(10$\bar{1}$0) Ag$_3$CaSr$_2$ surface (P$\bar{3}$m1), slab thickness = 9.3 Å; DFT (r2SCAN); density of states within about 0.2 eV of the Fermi level 0.704 states/eV per atom
TaWAu, (100) film, about 8 Å thick, with Ag for the outermost Au; HISS; density of states within about 0.2 eV of the Fermi level 0.498 states/eV per atom
PdTa (P4/mmm); DFT (r2SCAN); density of states within about 0.2 eV of the Fermi level 0.733 states/eV per atom; mean Fermi velocity 5.512 10⁵ m/s
Ni$_4$Pd, slab cut parallel to the (110) plane, parent-cubic {210} orientation, thickness of about 8 Å, with replacement of the outermost nickel by cobalt; DFT-LDA; density of states within about 0.2 eV of the Fermi level 1.779 states/eV per atom; spin polarisation near the Fermi level -78.15 %; largest spin moment on one atom 1.990 μB
(10$\bar{1}$0) GaRh$_3$Sc$_2$ surface (P$\bar{3}$m1), slab thickness = 11.4 Å; vdW-DF2; density of states within about 0.2 eV of the Fermi level 0.475 states/eV per atom
La2Cu3Al (P63/mmc), (10-10) surface, 9.6 Å film; vdW-DF2; density of states within about 0.2 eV of the Fermi level 0.788 states/eV per atom
AlSr, slab cut parallel to the (10$\bar{1}$0) plane, around 12 angstroms thick, outermost aluminum swapped out for indium; DFT (r2SCAN); density of states within about 0.2 eV of the Fermi level 0.902 states/eV per atom
IrTe$_5$, slab cut parallel to the (010) plane, roughly 8 angstroms thick; DFT (PBEsol); density of states within about 0.2 eV of the Fermi level 0.620 states/eV per atom
(11$\bar{2}$0) ZnV$_2$N surface (R$\bar{3}$m), slab thickness = 8.6 Å; DFT (PBEsol); density of states within about 0.2 eV of the Fermi level 0.743 states/eV per atom
(110) ZnTiZr$_4$ surface (P4/mmm), slab thickness = 8.7 Å; DFT (PBEsol); density of states within about 0.2 eV of the Fermi level 1.467 states/eV per atom
(110) Cu$_2$YMg surface (Fm$\bar{3}$m), slab thickness = 4.6 Å; r²SCAN+D3(BJ)+SOC (remark: doubtful); density of states within about 0.2 eV of the Fermi level 0.980 states/eV per atom
(111) IrCa$_6$Sr$_2$ surface (Fm$\bar{3}$m), slab thickness = 19.5 Å; r²SCAN+SOC (remark: doubtful); density of states within about 0.2 eV of the Fermi level 0.792 states/eV per atom
La2Rh2Pd (Immm); DFT (PBEsol); density of states within about 0.2 eV of the Fermi level 0.457 states/eV per atom; shear modulus (Hill average) 19.66 GPa; Young's modulus (Hill average) 55.63 GPa; Poisson's ratio (Hill average) 0.415; longitudinal speed of sound in a polycrystal 3.790 km/s; transverse speed of sound in a polycrystal 1.447 km/s
(100) orthorhombic CrB surface, slab thickness = 5.8 Å; hybrid DFT (HSE06); density of states within about 0.2 eV of the Fermi level 0.438 states/eV per atom
(0001) Hg$_3$Eu surface (P6$_3$/mmc), slab thickness = 7.6 Å; hybrid DFT (HSE06) (remark: not the ground state; doubtful); density of states within about 0.2 eV of the Fermi level 0.525 states/eV per atom
InHf$_2$C (R3m); vdW-DF; density of states within about 0.2 eV of the Fermi level 0.247 states/eV per atom; mean Fermi velocity 6.161 10⁵ m/s
RhNbTaTi (P4mm); DFT-LDA; density of states within about 0.2 eV of the Fermi level 0.710 states/eV per atom; mean Fermi velocity 3.816 10⁵ m/s
(010) Ni$_3$Si$_4$ surface (C2/m), slab thickness = 7.2 Å; MS1; density of states within about 0.2 eV of the Fermi level 0.499 states/eV per atom
In$_3$NAsSb (Cm); DFT (PBEsol); density of states within about 0.2 eV of the Fermi level 0.143 states/eV per atom; shear modulus (Hill average) 24.92 GPa; Young's modulus (Hill average) 66.22 GPa; Poisson's ratio (Hill average) 0.329; Vickers hardness (empirical estimate) 3.763 GPa; longitudinal speed of sound in a polycrystal 3.975 km/s
AuCo$_2$Sc$_4$, slab cut parallel to the (0001) plane, slab thickness of about 14 Å, indexed in the ordered cell, Sc atoms nearest the surface replaced with Ti; DFT (r2SCAN) (remark: doubtful: the run may have ended in a false, metastable or unconverged electronic or spin state); density of states within about 0.2 eV of the Fermi level 0.478 states/eV per atom; spin polarisation near the Fermi level 3.20 %; largest spin moment on one atom 1.590 μB
RhHfAs (P$\bar{6}$2m); MS1; density of states within about 0.2 eV of the Fermi level 0.380 states/eV per atom
(10$\bar{1}$0) SnAu$_2$Ba surface (R$\bar{3}$m), slab thickness = 8.2 Å; DFT (r2SCAN); density of states within about 0.2 eV of the Fermi level 0.334 states/eV per atom
CuPt$_2$Mo (P4/mmm); DFT (PBEsol); density of states within about 0.2 eV of the Fermi level 0.546 states/eV per atom; mean Fermi velocity 5.295 10⁵ m/s; shear modulus (Hill average) 121.2 GPa; Young's modulus (Hill average) 313.6 GPa; elastic constant C11 460.1 GPa; elastic constant C12 118.6 GPa
RhLa$_2$As$_2$ (P6$_3$/mmc); HSE12; density of states within about 0.2 eV of the Fermi level 0.274 states/eV per atom